Calculated properties

formula  symmetry  method  remark  formation energy [eV per atom]  observed
W3Ag  Cmmm  WC  -  0.32  -
Al6PN5  P31m  DFT (PBEsol)  -  -1.25  -
HfNbAl6 intermetallic  Cmmm, orthorhombic  PET-OMAD-S (machine-learned potential)  -  -0.39  -
magnesium germanium diphosphide (MgGeP2)  P3m1, trigonal  DFT (PBEsol)  -  -0.14  -
HgAl2S4 (mercury aluminum sulfide)  I-4, tetragonal  PET-OMAD-S (machine-learned potential)  -  -0.85  -
Ti2RuCu intermetallic  P4/mmm, tetragonal  SevenNet-l3i5 (machine-learned potential)  -  -0.45  -
TaWN2 (tantalum tungsten nitride)  P-6m2, hexagonal  DFT (r2SCAN)  -  -0.71  -
lithium azide (LiN3)  R-3m, rhombohedral  SevenNet-l3i5 (machine-learned potential)  -  -0.19  LiN3 (C2/m): formation enthalpy = 10.8 kJ/mol (298 K)
WNb intermetallic  Pm-3m, cubic  SevenNet-l3i5 (machine-learned potential)  -  -0.10  -
lanthanum aluminium oxide (LaAlO3)  P-6m2, hexagonal  DFT (r2SCAN)  doubtful: it includes the strain energy of another functional's geometry  -2.86  LaAlO3 (R-3c): formation enthalpy = -3.7185 eV/atom (298 K)
rock-salt tantalum(IV) carbide  Fm-3m, cubic  DFT (r2SCAN)  -  -0.74  formation enthalpy = -34 kcal/mol (cubic face-centered)
HfZrNb2N4 (hafnium zirconium niobium nitride)  P-6m2, hexagonal  DFT (r2SCAN)  -  -1.56  -
antiperovskite Ti3InC  -  PET-OMAD-S (machine-learned potential)  -  -0.63  -
Sr2ZnN2 (strontium zinc nitride)  I4/mmm, tetragonal  PET-MAD-S 1.6 (machine-learned potential)  -  -0.76  -
LiGaGe  P63mc  DFT-LDA  -  -0.33  -
NbRuSi2 (niobium ruthenium silicide)  I-4m2, tetragonal  DFT (PBE)  doubtful: it includes the strain energy of another functional's geometry  -0.25  -
SnGeO4  Cmmm, orthorhombic  DFT-LDA  doubtful: it includes the strain energy of another functional's geometry  -1.99  -
VMoN (vanadium molybdenum nitride)  I4_1md, tetragonal  DFT (PBEsol)  -  -0.73  -
KSnAs (potassium tin arsenide)  P6_3mc, hexagonal  DFT (PBEsol)  -  -0.39  -
CdBeSeTe  P3m1, trigonal  PET-OMAD-S (machine-learned potential)  -  -0.34  -
CdZn2SSe2  I-4m2, tetragonal  WC  doubtful: it includes the strain energy of another functional's geometry  -0.66  -
MgZn2Se2Te  P3m1, trigonal  DFT (PBE)  -  -0.78  -
defect chalcopyrite zinc indium selenide  -  PET-OMAD-S (machine-learned potential)  -  -0.56  -
TiWMoNi intermetallic  F-43m, cubic  DFT (PBE)  -  -0.05  -